Computed values

gaseous AlF3(PMe3)⁺, doublet, in loosely held pieces, cation of: trifluoro(trimethylphosphine)aluminium
functional: ωB97X-D3(BJ)
Hirshfeld charge on Al: 0.87 e
minimum Hirshfeld charge on a single F atom: -0.27 e
most positive stockholder (Hirshfeld) charge of any F atom: -0.26 e
integrated spin density on the Al atom (Hirshfeld partitioning): 0.02
lowest Hirshfeld spin population on a single F atom: 0.00
maximum Hirshfeld spin population ρs(F): 0.02

gas-phase ion-pair formation e⁻ + RuCpH(CO) → RuH(CO)⁺ + Cp⁻ + e⁻
functional: PBE0-D3(BJ)//ωB97X-D3(BJ)
remark: not checked against measurements
thermodynamic threshold (T = 0 K): 9.94 eV

diamond-cubic germanium, complex of tin on a lattice site and interstitial hydrogen, net spin 1 μB at charge 0 and 0 μB at charge -1
functional: HSE06
remark: one charge is never the lowest (negative U); such values missed their lab check
lattice relaxation energy in charge state 0, starting from the relaxed structure of charge state -1: 0.10 eV
Huang–Rhys S of the final charge state 0 after a vertical transition at the geometry of charge state -1: 8.1
effective phonon energy ħΩ in charge state 0, along the 0/-1 configuration coordinate: 12 meV
lattice relaxation energy in charge state -1, starting from the relaxed structure of charge state 0: 0.11 eV
Huang–Rhys S of the final charge state -1 after a vertical transition at the geometry of charge state 0: 8.7
effective phonon energy ħΩ in charge state -1, along the 0/-1 configuration coordinate: 13 meV

amorphous In-Ga-Zn-O (In:Ga:Zn = 4:1:1), O atom (bonded to 4 In; 2.63 Å from the defect) at an O vacancy (charge +2; the missing O was bonded to 3 In and 1 Zn; nearest metals Zn at 2.1 Å, In at 2.4 Å, In at 2.7 Å, In at 2.8 Å and Ga at 3.2 Å)
functional: r2SCAN
remark: not checked against measurements; a learned potential made the glass; includes a lasting rearrangement of the glass; without the cell's charged background, about 0.2 eV higher per unit of positive charge; with the core hole its sign may differ
O 1s XPS binding energy shift (initial-state approximation) referenced to the mean of all O sites in the defect-free film: 0.18 eV
initial-state O 1s core-level binding energy shift relative to the same atom in the defect-free structure: 0.14 eV

gas-phase ion-pair formation e⁻ + SnH2(NCMe) → SnH2⁻ + MeCN⁺ + e⁻, NCMe: acetonitrile
functional: CCSD(T)//ωB97X-D3(BJ)
remark: not checked against measurements
thermodynamic threshold (T = 0 K): 11.54 eV

the gas-phase reaction P(vinyl)3 → PH(vinyl)2 + C2H2
functional: ωB97M(2)//PBE0-D3(BJ)
remark: not checked against measurements
enthalpy of activation at 298 K (one step): 292.9 kJ/mol

an adlayer of PF3 on Mo(110), 1.12 nm² cell
functional: r²SCAN+rVV10//rev-vdW-DF2
coverage-averaged adsorption energy at 6.2/nm², per adsorbate, negative when stable: -1.67 eV

the gas-phase reaction WHF4 → WF3 + HF
functional: ωB97M-V//PBE0-D3(BJ)
remark: not checked against measurements; the products need a change of spin
enthalpy of activation at 298 K (one step): 192.1 kJ/mol
activation Gibbs energy ΔG‡ at 298 K and 1 bar for a single step: 190 kJ/mol
activation Gibbs energy ΔG‡ at 500 K and 1 bar for a single step: 189 kJ/mol
activation Gibbs energy ΔG‡ at 700 K and 1 bar for a single step: 189 kJ/mol

the intermediate in the aqueous cleavage of the Si-O bond of Si(OH)3-OHf(OH)3 (a cluster model of a silicate of Hf) by H3PO4, 3 further explicit waters, etchant at 1 mol/L, associative path; at this point: adduct
functional: B3LYP-D4/C-PCM
Si–O distance to the leaving group: 1.825 Å

the reaction CH3CN* + O* → CH2CN* + OH* on W(110)
functional: r²SCAN+rVV10//rev-vdW-DF2
remark: the same calculation in rev-vdW-DF2 missed its lab check
energy barrier measured from the isolated adsorbed reactants: 2.01 eV

tungsten disilicide in #139, off-center O_Si
functional: r²SCAN + defect scattering theory
remark: not checked against measurements; only the initial slope, as a whole at.% may add far less; may not be converged with the cell's size
Tr(Δρ0)/(3c) (c → 0): 71.7 μΩ cm per at.%
residual resistivity increase per at.% of defects along [100], dilute limit: 68.8 μΩ cm per at.%
residual resistivity increase per at.% of defects along [001], dilute limit: 77.6 μΩ cm per at.%

non-crystalline InGaZnO4 formed by cooling at 270 kelvin per picosecond, O atom (bonded to 2 In and 1 Ga; 2.60 Å from the defect) at interstitial H (charge +1; as a hydroxyl; nearest metals Ga at 2.5 Å, In at 2.7 Å, Zn at 3.0 Å, In at 3.2 Å and Ga at 3.6 Å)
functional: r2SCAN
remark: not checked against measurements; a learned potential made the glass; without the cell's charged background, about 0.2 eV higher per unit of positive charge; with the core hole its sign may differ
O 1s XPS binding energy shift (initial-state approximation) referenced to the mean of all O sites in the defect-free film: -0.08 eV
initial-state O 1s core-level binding energy shift relative to the same atom in the defect-free structure: 0.11 eV